First-principles data

the aqueous conversion of [Zr(C2H5O2)(OH)(H2O)5]²⁺ (distorted capped octahedral, singlet, ligand bound by 1 alcohol O, protonated at alcohol O) to [Zr(C2H6O2)(OH)2(H2O)4]²⁺ (pentagonal bipyramidal, singlet, ligand bound by 1 alcohol OH, protonated at alcohol O and coordinated alcohol O), balanced by liquid water; ligand, in any protonation state: ethylene glycol by PBE0-D3(BJ)/SMD//B3LYP-D4 with no outer waters (remark: not checked against measurements) => standard Gibbs free energy change at 25 °C 13.3 kJ mol⁻¹
Si3≡C• dangling bond near the SiO2/4H-SiC polar-face interfaces, model 3, 0.8 Å into the 4H-SiC from interface 2, the C face, (000-1), of 4H-SiC against SiO2, total charge +1, reaction: C-H + H in a bond of the channel → bare C + H2 by r2SCAN (remark: one path at one site in one model; the bonds that change differ from those named; more than one step, with one saddle converged; a lower spin state wasn't relaxed; the same calculation in HSE06 missed its lab check) => activation energy of the forward reaction 2.21 eV
CoSi2 (Fm-3m), cleavage through a sheet of Ir on Co sites in the (111) plane, fluorite-type structure, 2.05 Ir per nm² or 1 per 4 primitive cells of the plane, neutral cell, cut between atomic planes 1.53 Å apart, with Si outermost on both sides, with Ir on the relaxed surface after cleaving by r2SCAN => work function Φ (of the face with Ir) 5.1 eV
Mo-O bond breaking by HF2⁻(aq) in MoO3 modeled as a MoO2(OH)-OMoO2OH cluster, extra explicit waters: 2, etchant: 1 M, path: new group binds to the metal first by ωB97M-V/SMD//B3LYP-D4 (remark: this method missed its lab check; includes the metal's uptake of water; the metal may hold too few waters; forms with a further bridge, which can be much lower, were left out) => electronic energy of the reactant complex relative to the isolated reactants -92.1 kJ mol⁻¹, electronic energy ΔE of the first TS (formation of the molybdenum-fluorine bond) with the isolated reactants as zero -83.4 kJ mol⁻¹, electronic energy ΔE of intermediate 1 (bond unbroken, new ligand other than H₂O on the metal centre) with respect to the free reactants -116.1 kJ mol⁻¹, ΔEel of the second saddle point vs. separated reactants, Mo-F forms and H transfer -88.0 kJ mol⁻¹, electronic energy of IM2 (uncleaved, with a new non-water group attached to the metal) relative to the sum of the isolated reactant energies -123.5 kJ mol⁻¹, electronic energy of the third saddle point (H transfer) relative to the separated-reactant limit -95.8 kJ mol⁻¹
α-quartz SiO2 (10-10) slab, vicinal silanol coverage 7.6 nm⁻², etch step (*O)SiF3 + HCl(g) → *OH + SiClF3(g) (HCl breaking the last Si-O back bond; once the site has reacted with 2 HF), simulation cell of 1.31 nm² by HSE06-D3(BJ)//r²SCAN+rVV10 (remark: not checked against measurements) => energy change on adsorption of the intact reactant (negative if bound) -0.39 eV, overall reaction energy (isolated reactants to isolated products) 0.29 eV, ΔE_rxn from isolated reactants to adsorbed products (before desorption) 0.00 eV, E_des of the gaseous product 0.29 eV
substitutional Ni on the Ti site 1.3 Å below the Si-terminated C49-TiSi2(021) surface, a < c < b setting, Ni displaced off-site by r²SCAN+rVV10 on rescaled rev-vdW-DF2 geometries (remark: the same calculation in rev-vdW-DF2 missed its lab check on pure metals; the real surface would probably be partly covered by its own adatoms) => energy change on replacing one Ti with Ni (solid Ti and ferromagnetic solid Ni reservoirs) 2.11 eV, energy of the impurity at this site relative to the same kind of site 4.5 Å deep (negative means more stable here) -0.61 eV
monoclinic HfO2 (-111) slab, initially bare and then modified by exchanging O for 2 F (0.8 per nm²), recoil ejection of HfF2 from the surface, HfF2 (bridging ligands included) given a 21.24 eV kick normal to and out of the surface, 5 Hf-O and 3 F-Hf bonds to the surface, Hf lying 1.23 Å below the top atom, 1.31 nm² lateral cell, 0 K, one MD run, desorbing fragment = kicked atoms with retained ligands, minus any fragments that broke loose by r²SCAN molecular dynamics => restoring (binding) force on the ejecting fragment at 129.7 fs 6.56 eV/Å, restoring (binding) force on the ejecting fragment at 171.08 fs 4.04 eV/Å, restoring (binding) force on the ejecting fragment at 222.78 fs 0.63 eV/Å
LiF (100) surface, ligand transfer F* + SiH4 → H* + SiH3F, which hands H to a top Li atom (originally bonded to 5 F), surface area of 1.18 nm² per cell by ωB97M-V//r²SCAN+rVV10 (remark: not checked against measurements; the product has a lower form) => overall reaction energy, separated reactants to separated products 3.39 eV
oxygen interstitial near the heterointerface of an amorphous HfO2 film on amorphous InGa3Zn2O8, 6.3 Å into the amorphous InGa3Zn2O8 from interface 1, bonded to 1 Ga + 1 O at charge +1, bonded to 1 Ga + 1 In + 2 Zn at charge -2 by TASK (remark: one site in one model; not converged with the cell's size; the same calculation in HSE06 missed its lab check) => 0/-2 CTL referenced to the VBM of amorphous InGa3Zn2O8 1.01 eV
bare, unpassivated (110) In0.5Ga0.5As, surface In atom (bonded to 3 As, and to O of the adsorbate; 0.5 Å below the adsorbate-free surface's top heavy atom) beside intact adsorbed O2, at a coverage of 0.69/nm² by r²SCAN ΔSCF on r²SCAN+rVV10 geometries (remark: its lab check passed, but had no case like this; the alloy is an ordered stand-in; its calibration, in a metal, may not carry over; a bond of the surface opens) => binding energy Eb of the indium 3d5/2 level with respect to the vacuum level of the surface without adsorbates (calibrated to one measured line) 449.26 eV
surface reaction NH3(ads) → NH2(ads) + H(ads) on Mo(110) precovered with 2.3 ethylcyclopentadienyl groups per nm², in-plane cell area 1.75 nm² by optB88-vdW//rev-vdW-DF2 (remark: the same calculation in rev-vdW-DF2 missed its lab check on clean surfaces' barriers; the clean surface's cell may differ in width) => ETS(covered) − ETS(clean), both relative to the gas phase 0.38 eV
P21/c ZrO2 with 6.25% of the cations replaced by Sn, in-plane cell vectors of the polar phase's (001) plane scaled by 0% biaxial strain, own orientation of lowest energy, one special quasi-random Zr30Sn2O64 cell by r²SCAN+rVV10 => mean Bader charge on Sn atoms 2.60 e, mean Bader charge on Zr atoms 2.68 e, mean Bader charge on O atoms -1.34 e
atomic H adsorbed on Co/Si-terminated CoSi(100) precovered with 0.6 iPr-dad per nm², 1.56 nm² cell, iPr-dad: 1,4-diisopropyl-1,4-diazabutadiene by rev-vdW-DF2 (remark: this method missed its lab check on clean surfaces; the clean surface's cell may differ in width) => ΔE_ads relative to the clean surface (positive = weaker adsorption) -0.16 eV
wz-ZnO:Li,Sc with 8.33% Li and 8.33% Sc as percentages of all cation sites, cell relaxed to zero stress, single Zn40Li4Sc4O48 SQS, lowest-energy polarization inversion path found with no imposed uniformity, 48 f.u. by HSE06 on r²SCAN+rVV10 geometries (remark: not checked against measurements) => polarization reversal barrier 64.2 meV per formula unit
Si(100)-(2×1) with the dangling bond of each dimer atom saturated by H, band of the twist of CH2 bonded to two C (mixed with the rock of CH3 bonded to C; one mode per cell) at the reacting site after the step Si-H* + Ru(EtCp)(dmpd) → Si-Ru(EtCp)* + Hdmpd (dmpd = 2,4-dimethylpentadienyl), in-plane cell area of 1.2 nm² by r²SCAN+rVV10 (remark: not checked against measurements; the product may have lower forms) => IR band intensity per simulation cell (electric field along the surface normal) 2.1 km/mol
NiSi (Pnma), Hf migration by the vacancy mechanism, on Ni's site, paired with a vacancy of Ni, axes b < a < c, rich limits set by the pure elements or spontaneous vacancies, ignoring other compounds by optB86b-vdW on r²SCAN geometries (remark: the same calculation in r2SCAN missed its lab check; an upper bound; diffusion in real samples may be far faster) => activation energy of diffusion with equilibrium vacancies, Ni-rich 3.33 eV, activation energy of diffusion with equilibrium vacancies, Si-rich 2.35 eV
SiFN(CH3)2(ads) → N(CH3)2(ads) + SiF(ads) on mixed-terminated (Si/Ti) Ti5Si3(0001) by harmonic transition-state theory on RPBE//rev-vdW-DF2 (remark: the program warned about an electronic state) => 200 °C forward rate constant, log10(k/s⁻¹) -0.5, 300 °C forward rate constant, log10(k/s⁻¹) 2.0, 400 °C forward rate constant, log10(k/s⁻¹) 3.8, log10 of the site-normalized backward rate constant in s⁻¹ at unit coverages, 300 °C 4.6
hydroxylated (001) face of anatase-phase TiO2 bearing 4.7 terminal OH groups per square nanometer, surface Ti atom (bonded to 6 O; 1.6 Å below the adsorbate-free surface's top heavy atom) beside intact adsorbed HfCl4, at a coverage of 0.78/nm² by r²SCAN+rVV10 (remark: the real surface's full reconstruction is left out) => shortest Ti–O bond length 1.87 Å, d_max(Ti–O) 2.15 Å
the aqueous cleavage of the Si-Ge bond of SiH2(GeH3)-GeH3 (a cluster model of SiGe) by HF2⁻, 2 further explicit waters, etchant at 1 mol/L, associative path by LC-ωPBE-D3(BJ)/SMD//B3LYP-D4 (remark: this method missed its lab check; no saddle was found, so a constrained structure stands in for it) => Gibbs energy at 25 °C of the second transition state, where the silicon–germanium bond breaks, referenced to infinitely separated reactants 100.6 kJ mol⁻¹
rutile magnesium fluoride (P4_2/mnm, tetragonal), vanadium replacing Mg, atoms exchanged with reservoirs of the pure elements by HSE06 (remark: a hybrid suits this metal reservoir poorly; not checked against measurements) => E_form (EF at midgap) 1.09 eV, favored charge state for the Fermi level at the gap center 1 e, formation energy in the +2 charge state with the Fermi level at the valence band maximum -5.68 eV, formation energy in the +1 charge state with the Fermi level at the valence band maximum -3.64 eV, formation energy in the 0 charge state with the Fermi level at the valence band maximum 1.39 eV
amorphous In-Ga-Zn oxide (In:Ga:Zn = 2:3:1), O atom (neighbours Ga at 1.89 Å (which has 4 O), Ga at 1.97 Å (4 O), In at 2.20 Å (5 O); 1.97 Å from the defect) at an O vacancy (charge +2; the missing O was bonded to 1 In and 2 Ga; nearest metals Ga at 2.0 Å, In at 2.0 Å, Ga at 3.0 Å, Ga at 3.1 Å and Ga at 3.5 Å), 1 eV broadening, energy scale calibrated to ZnO's measured peak by r²SCAN with a full core hole (remark: such values missed their lab check; a learned potential made the glass) => oxygen K-edge XAS onset (0.25 Mb cross-section threshold) 531.88 eV, intensity-weighted mean energy of the O K-edge absorption (528–548 eV) 538.47 eV, position of the 1st of 4 absorption peaks at the O K edge 533.1 eV, hν at the 2nd of 4 O K-edge absorption maxima 536.9 eV, O K-edge absorption peak energy (3rd of 4 peaks) 539.9 eV, O K-edge XANES peak energy (peak 4 of 4) 543.7 eV
outward diffusion of H at the ferromagnetic Co(0001) surface, the most weakly bound atom of an adsorbed layer of 10.5 H atoms/nm² (5 per cell), with the others left on the surface, from its most stable site up to 2.15 Å deep to that on the surface by BEEF-vdW on rescaled rev-vdW-DF2 geometries (remark: not checked against measurements) => overall barrier height excluding zero-point energy 0.18 eV
germanium (Ge) (Fd-3m, cubic), Fe replacing Ge at a full screw dislocation, Burgers vector 1/2⟨110⟩, line along ⟨110⟩, core structure: glide set, reconstructed with a double period, one defect per 16.1 Å of line by HSE06 on r²SCAN geometries (remark: the same calculation in r2SCAN missed its lab check in Si; an electronic state is unsure) => segregation energy to the dislocation with EF at VBM + 0.17 eV, sign chosen so that positive means attraction 0.94 eV, segregation energy to the dislocation with EF at VBM + 0.42 eV, sign chosen so that positive means attraction 0.89 eV
amorphous ternary oxide containing indium and gallium in a mole ratio of 3 to 1, In atom (bonded to 6 O and 1 H; to 6 O without the defect; 2.32 Å from the defect) at interstitial H (charge -1; as H on metal; nearest metals In at 1.8 Å, In at 2.3 Å, Ga at 2.4 Å, Ga at 2.6 Å and Ga at 2.9 Å) by r2SCAN (remark: such values missed their lab check, which had only other elements; a learned potential made the glass; it may ionize in a larger cell; usually not the lowest form at this charge) => ¹¹⁵In NQCC (C_Q) 248 MHz, asymmetry parameter of the nuclear quadrupole interaction 0.36